First-principles data

the He + Sr system (two neutral atoms in free space) (collision treated classically, repulsive wall only, lowest state found, as a function of relative translational energy) was studied in scalar-relativistic PBE0 (remark: not checked against measurements), where its momentum-transfer cross section (at 100 eV) equals 1.70 Å², its momentum-transfer cross section (at 300 eV) equals 0.810 Å², its momentum-transfer cross section (at 1000 eV) equals 0.299 Å² and its momentum-transfer cross section (at 3000 eV) equals 0.103 Å².